Simulation summary

compound & space group & functional & wavelength (dip in reflectance) [nm] & reflectance (dip in reflectance) [%] \\
\hline
Ca₂Au₃GaAl₄ & No. 115 & r²SCAN & 740 & 60 \\